r²SCAN+rVV10 run on GeCl4 adsorbed on α-cristobalite SiO2(101) with 4.9 single silanols per nm², coverage 0.61 per nm², intact (remark: this method missed its lab check) finished: energy of adsorption, negative when adsorption is favorable = -0.44 eV